Formula  Space group  System  Method  Remark  Result
clean GaN(11-20)  -  reaction Ge (adatom) + Ga (top layer) → Ge (top layer) + Ga (adatom) (incorporation of an adatom), 1.14 nm² cell  r2SCAN+rVV10  -  Bader charge of the Ge atom (as an adatom) 0.41 e; Bader charge of the Ge atom (in the top layer) 1.31 e
Si2CN4  Aea2  Ge on C's site  DFT (r2SCAN)  this charge state isn't settled  Bader charge of the Ge atom (defect charge -4) 1.65 e
monoclinic diarsenic triselenide  -  Ge substituting for Se, 4e Wyckoff site, 2 As neighbours, mean distance 2.43 Å  r2SCAN+rVV10  -  Bader charge of the Ge atom (defect charge +2) 0.66 e; Bader charge of the Ge atom (defect charge 0) 0.36 e; Bader charge of the Ge atom (defect charge -1) 0.35 e; Bader charge of the Ge atom (defect charge -2) 0.20 e
α-Al2O3  R-3c  Ge on Al's site  DFT (r2SCAN)  -  Bader charge of the Ge atom (defect charge +1) 2.56 e; Bader charge of the Ge atom (defect charge -1) 1.36 e; Bader charge of the Ge atom (defect charge -2) 0.74 e; Bader charge of the Ge atom (defect charge -3) 0.06 e
α-trisilicon tetranitride  P31c  Ge substituting for Si, 6c site, 4-fold coordinated by nitrogen, average site–N distance 1.74 Å  DFT (r2SCAN)  -  Bader charge of the Ge atom (defect charge 0) 2.21 e; Bader charge of the Ge atom (defect charge -2) 1.14 e
sphalerite zinc telluride  -  Ge substituting for Zn  r2SCAN+rVV10  -  Bader charge of the Ge atom (defect charge +2) 0.50 e; Bader charge of the Ge atom (defect charge +1) 0.46 e; Bader charge of the Ge atom (defect charge 0) 0.45 e; Bader charge of the Ge atom (defect charge -2) 0.18 e
alpha-As2Te3  C2/m  Ge on As's site, on the 4i site with 6 Te neighbours at a mean 2.87 Å  r2SCAN+rVV10  -  Bader charge of the Ge atom (defect charge +1) 0.41 e; Bader charge of the Ge atom (defect charge -1) 0.44 e
Ge_Mo defect in a free-standing 2H-MoS2 monolayer  -  -  hybrid DFT (HSE06)  such sites, shapes and spins missed their lab check  Bader charge of the Ge atom (charge -1) 1.41 e; net spin moment (charge -2) 0.0 μB; distance from the Ge atom to its nearest neighbour, S (charge -2) 2.39 Å; Bader charge of the Ge atom (charge -2) 1.44 e